1. orthorhombic MnFe5GeGa (space group Amm2): DFT-HSE06 net magnetization 2.33 μB per atom